Simulation summary

Calculations on an In atom (neighbours O at 2.06, 2.10, 2.14, 2.24, 2.51 and 2.54 Å; nearest metal Zn at 3.13 Å; 4.77 Å from the defect) at an O vacancy (charge +1; the missing O was bonded to 2 Ga and 1 Zn; nearest metals Zn at 1.8 Å, Ga at 1.8 Å, Ga at 2.8 Å, Ga at 3.7 Å and In at 3.9 Å) in low-density amorphous structure of InGaZnO4 at 5.24 grams per cubic centimetre with LAK on r2SCAN geometries (remark: not checked against measurements; a learned potential made the glass; the isotropic part lacks core polarization; this form is never the stable one in HSE06) yield an a_iso(¹¹⁵In) of 70.9 MHz, a ¹¹⁵In hyperfine interaction along the principal axis of weakest coupling of 68.5 MHz, a principal ¹¹⁵In hyperfine coupling constant of intermediate magnitude of 68.7 MHz and a ¹¹⁵In hyperfine coupling tensor principal component (largest in magnitude) of 75.5 MHz.